Simulation summary

r²SCAN gives RaAg2GeO4 (space group No. 23) a volume per atom of 16.0 A^3/atom.
r2SCAN's bands fitted to HSE06's (with spin-orbit coupling) gives stannite Cu2CdSiTe4 (temperature: 300, bands: hse06, carriers: holes, doping: 19) a band-gap energy of the bands employed, from HSE06 with spin-orbit coupling (SOC) of 1.09 eV.
r²SCAN gives HfTiO4 (space group Pnc2) a crystal density of 7.13 g/cm^3 and a cohesive energy Ec of 7.27 eV atom⁻¹. As measured, HfTiO4 (Pbcn) has a density of 7.21 g/cm³.
r2SCAN+rVV10 gives zincblende aluminum antimonide a K0 of 57 GPa. Measurements on AlSb (F-43m) find a bulk modulus of 59 GPa (zincblende).